DFT results

the gas-phase reaction BH2I → BH2 + I
functional: ωB97M(2)//PBE0-D3(BJ)
remark: not checked against measurements
bond dissociation enthalpy at 298 K: 362.0 kJ/mol

gas-phase reaction Mg(OSiMe3)2 → Mg(OSiMe3) + OSiMe3
functional: r2SCAN-D4//PBE0-D3(BJ)
remark: not checked against measurements
bond dissociation enthalpy at 298 K: 451.8 kJ/mol

gas-phase reaction Pt(iPrCp)2 → Pt(iPrCp) + iPrCp
functional: ωB97M(2)//PBE0-D3(BJ)
remark: not checked against measurements
bond dissociation enthalpy at 298 K: 377.7 kJ/mol

the gas-phase reaction InH3(OMe2) → InH3 + Me2O
functional: PBE0-D3(BJ)
remark: this method missed its lab check
bond dissociation enthalpy at 298 K: 52.3 kJ/mol
reaction entropy at 298 K and 1 bar: 122 J/(mol K)